DFT results

Compound	Symmetry	Case	Functional	ΔEf without atomic relaxation [eV]	Total moment difference (final − initial) [Bohr magnetons]
BaPt2Ga2	P21/c	neutral Ga vacancy, site 4e at 0.44 0.65 0.19, Ga-rich	r²SCAN	2.43	0.0
strontium zinc oxide (SrZnO₂)	#62	point defect V_Sr⁰, in the strontium-rich limit	r²SCAN	9.46	0.2